[r2SCAN on HSE06 geometries] α-Al2O3 [R-3c], Si on Al's site next to a vacancy of O, charge 0, spin 1/2, about C1 symmetry, nucleus: Al with 5 O at 1.87 to 2.05 Å, 3.11 Å from the atom with the most spin (remark: this charge is never the stable one): aluminum-27 nuclear quadrupole coupling eQV_zz/h = 4.91 MHz, Voronoi spin population of the atom = 0.220 electrons
[PBEsol on HSE06 geometries] wurtzite AlN [P63mc], N on Al's site, charge +1, spin 1/2, about Cs symmetry, nucleus: Al with 4 N at 1.86 to 2.09 Å, 3.09 Å from the atom with the most spin, mean of 2 alike: aluminum-27 nuclear quadrupole coupling eQV_zz/h = 10.4 MHz, Voronoi spin population of the atom = 0.006 electrons